DFT results

## MgO, magnesium vacancy next to hydrogen at an interstitial site, charge 0, spin 1/2, about C4v symmetry, nucleus: Mg with 6 O at 2.01 to 2.23 Å, 2.23 Å from the atom with the most spin
r2SCAN on HSE06 geometries results
remark: HSE06, which gave the structure, may spread the hole too far
quadrupole coupling eQVzz/h of ²⁵Mg: 4.49 MHz
net spin on the atom (in its Voronoi cell): 0.005 electrons